Co4ZnGa3 (R-3m) by r2SCAN -> ΔH_f -0.13 eV/atom
Ti3NbSn2 (Cmmm) by r2SCAN -> ΔH_f -0.35 eV/atom
Sc3Fe7Cu2 (R-3m) by r2SCAN -> ΔH_f -0.07 eV/atom
FeGa2VO6 (C2/c) by r²SCAN+U -> ΔH_f -2.10 eV/atom